Simulation summary

Compound; Symmetry; Case; Theory; Result
TiTaSi; -; slab cut parallel to the (100) plane, about 11 Å thick (on the ordered crystal's own axes), with Nb for the outermost Ti; GGA-PBEsol; density of states within about 0.2 eV of the Fermi energy 0.796 states/eV per atom
ordered Zr6Al0.5Ga0.5O; R-3, No. 148; -; r²SCAN; "density of states within about 0.4 eV of the Fermi energy 0.813 states/eV per atom; mixing enthalpy with respect to R-3 Zr6AlO and R-3 Zr6GaO 0.300 meV per atom"
MnAl2; Fddd; -; GGA-PBEsol; "density of states within about 0.2 eV of the Fermi energy 0.381 states/eV per atom; spin polarisation of the electronic states near the Fermi level -92.04 %; maximum local spin moment 1.161 μB"
IrInO4(110) slab; I41md, No. 109; 7.0 Å film; optB88-vdW; work function 6.23 eV